DFT results

formula; space group; system; functional; remark; result
amorphous silicon oxycarbide with 9% C and no H (modelled as Si42C10O64); -; one H2O molecule, at one cell's lowest site, centred 2.29 Å from the nearest atom of the undisturbed glass, closest contact O to Si 1.96 Å; PBE0-D3(BJ) on r2SCAN+rVV10 geometries; "not checked against measurements; the glass is a bond-switching model; for the intact gas, which may also react with the glass"; insertion energy (from the gas phase, negative when bound) -0.75 eV
added In atom in a-SiN:H (H content 20 at.%); -; defect charge 0, energetically preferred site of each cell, arithmetic mean over cells; HSE06 on r2SCAN geometries; "not checked against measurements; the glass is a bond-switching model; the guest binds to a flaw of the glass in some cells"; insertion energy relative to an isolated In atom -0.20 eV
Ga interstitial in amorphous SiBCN with an H content of 8%; -; charge state +1, EF at midgap, averaged over the lowest-energy site of each cell; DD-PBE0 on r2SCAN geometries; "not checked against measurements; the glass is a bond-switching model; the guest binds to a flaw of the glass in some cells; the glass settled further in some cells"; insertion energy relative to an isolated Ga atom -2.68 eV
Au; Fm-3m; oxygen interstitial, lowest-energy site, O coordinated by 4 Au, relative to gas-phase O2; r2SCAN+rVV10 on rescaled r2SCAN geometries; the same calculation in r2SCAN missed its lab check on heats of solution; "energy of solution ΔE_sol (ZPE not included) 1.16 eV; zero-point-corrected dissolution energy (zero-point term from r²SCAN) 1.18 eV"